First-principles data

Within PBE0-D3(BJ)/SMD//B3LYP-D4, the attack of H3PO4 on SiF3-OHf(OH)3 (a cluster representing hafnium silicate) that breaks the Si–O bond in water (with 3 extra explicit water molecules and 1 M etchant, via an associative route) (remark: this method missed its lab check; the change with temperature is unreliable; the metal has fewer neighbors than in many solids, so may react far more easily than its film; the metal may hold too few waters; forms with a further bridge, which can be much lower, were left out) is found to have a per-bond log10 TST rate (rate in s⁻¹) for 1 M etchant at T = 80 °C of 4.1 and a per-bond log10 TST rate (rate in s⁻¹) for 1 M etchant at T = 160 °C of 5.9. Within r2SCAN meta-GGA, a-InGaZnO (In:Ga:Zn = 5:1:6) (pristine structure) (remark: such values missed their lab check; a learned potential made the glass) is found to have a maximum mean magnitude of the ⁶⁷Zn nuclear quadrupole coupling constant C_Q over 7 quenched samples of 21.8 MHz, a 1σ scatter of the mean absolute C_Q = e²qQ/h of ⁶⁷Zn over 7 quenched samples of 0.6 MHz, a mean size of the quadrupole coupling C_Q of ⁷¹Ga, mean over 7 quenched samples of 16.4 MHz, a mean size of the quadrupole coupling C_Q of ⁷¹Ga, lowest of 7 quenched samples of 12.6 MHz, a mean size of the quadrupole coupling C_Q of ⁷¹Ga, highest of 7 quenched samples of 18.5 MHz and a 1σ inter-sample scatter of the mean ⁷¹Ga NQCC magnitude, C_Q, over 7 quenched models of 2.1 MHz.